Computed values

K2NaBP2 [C2/m], CB electrons by HSE06 with spin–orbit coupling → Seebeck coefficient S at T = 900 K and doping concentration 1e+18 cm⁻³ -746 μV/K, Seebeck coefficient S at T = 900 K and doping concentration 1e+19 cm⁻³ -547 μV/K, Seebeck coefficient S at T = 900 K and doping concentration 1e+20 cm⁻³ -349 μV/K, Seebeck coefficient S at T = 900 K and doping concentration 1e+21 cm⁻³ -156 μV/K
NaOH·H2O [Pbca], holes in the valence band by r²SCAN with spin–orbit coupling (remark: The holes are so heavy that they may hop rather than move in bands, which the calculation assumes) → Seebeck coefficient S at T = 900 K and doping concentration 1e+18 cm⁻³ 930 μV/K, Seebeck coefficient S at T = 900 K and doping concentration 1e+19 cm⁻³ 731 μV/K, Seebeck coefficient S at T = 900 K and doping concentration 1e+20 cm⁻³ 533 μV/K, Seebeck coefficient S at T = 900 K and doping concentration 1e+21 cm⁻³ 334 μV/K
Y2CH2 [P-3m1], CB electrons by HSE06 with spin–orbit coupling → Seebeck coefficient S at T = 900 K and doping concentration 1e+18 cm⁻³ -37 μV/K, Seebeck coefficient S at T = 900 K and doping concentration 1e+19 cm⁻³ -40 μV/K, Seebeck coefficient S at T = 900 K and doping concentration 1e+20 cm⁻³ -67 μV/K, Seebeck coefficient S at T = 900 K and doping concentration 1e+21 cm⁻³ -100 μV/K
HoPtBi [F-43m], holes by HSE06 hybrid DFT → Seebeck coefficient S at T = 900 K and doping concentration 1e+18 cm⁻³ 47 μV/K, Seebeck coefficient S at T = 900 K and doping concentration 1e+19 cm⁻³ 75 μV/K, Seebeck coefficient S at T = 900 K and doping concentration 1e+20 cm⁻³ 156 μV/K, Seebeck coefficient S at T = 900 K and doping concentration 1e+21 cm⁻³ 62 μV/K
Y6TeO12 [R-3], CB electrons by HSE06 with spin–orbit coupling → Seebeck coefficient S at T = 900 K and doping concentration 1e+18 cm⁻³ -617 μV/K, Seebeck coefficient S at T = 900 K and doping concentration 1e+19 cm⁻³ -420 μV/K, Seebeck coefficient S at T = 900 K and doping concentration 1e+20 cm⁻³ -229 μV/K, Seebeck coefficient S at T = 900 K and doping concentration 1e+21 cm⁻³ -76 μV/K
Ag3TiF7 [R3m], holes in the valence band by r²SCAN with spin–orbit coupling (remark: The holes are so heavy that they may hop rather than move in bands, which the calculation assumes) → Seebeck coefficient S at T = 900 K and doping concentration 1e+18 cm⁻³ 917 μV/K, Seebeck coefficient S at T = 900 K and doping concentration 1e+19 cm⁻³ 720 μV/K, Seebeck coefficient S at T = 900 K and doping concentration 1e+20 cm⁻³ 522 μV/K, Seebeck coefficient S at T = 900 K and doping concentration 1e+21 cm⁻³ 322 μV/K
BaNb2O6 [Pmma], holes by r²SCAN with spin–orbit coupling → Seebeck coefficient S at T = 900 K and doping concentration 1e+18 cm⁻³ 829 μV/K, Seebeck coefficient S at T = 900 K and doping concentration 1e+19 cm⁻³ 630 μV/K, Seebeck coefficient S at T = 900 K and doping concentration 1e+20 cm⁻³ 432 μV/K, Seebeck coefficient S at T = 900 K and doping concentration 1e+21 cm⁻³ 234 μV/K
ThRh2B2C [I4/mmm], holes in the valence band by r²SCAN with spin–orbit coupling (remark: The undoped crystal's own electrons and holes change the coefficient by 10 μV/K or more up to 10²¹ per cm³ at 300 K, up to 10²¹ at 600 K and up to 10²¹ at 900 K, and the second set's often at heavier doping and lower temperature too. Those values, of which some even have their sign reversed, hang on the overlap, and on giving electrons and holes the same relaxation time. r2SCAN can close a real gap) → Seebeck coefficient S at T = 900 K and doping concentration 1e+18 cm⁻³ -3 μV/K, Seebeck coefficient S at T = 900 K and doping concentration 1e+19 cm⁻³ -3 μV/K, Seebeck coefficient S at T = 900 K and doping concentration 1e+20 cm⁻³ -3 μV/K, Seebeck coefficient S at T = 900 K and doping concentration 1e+21 cm⁻³ -3 μV/K